Calculated properties

| crystal | space group | case | theory | remark | surface energy per unit area [J/m2] |
|---|---|---|---|---|---|
| NbTl$_{2}$CsTe$_{4}$ | I-42m | (001) facet, t$_{film}$ = 13.5 Å | LDA | doubtful: it includes the strain energy of another functional's geometry | 0.15 |
| Ga$_{2}$Rh$_{2}$Ge | P-3m1 | (10-10) facet, t$_{film}$ = 14.3 Å | HSE06 | doubtful: it includes the strain energy of another functional's geometry | 1.50 |
| Pb$_{6}$MgS$_{7}$ | C2/m | (100) facet, t$_{film}$ = 12.9 Å | HSE06 | - | 0.18 |
| PdV | Pnma | (100) facet, t$_{film}$ = 9.2 Å | r2SCAN | - | 1.60 |